[HSE06] Cr1 O4 W1 (space group P1̄, #2): atomic volume = 10.3 A^3/atom
[r2SCAN] Ge3 La4 (space group I4̄3d, #220): atomic volume = 29.6 A^3/atom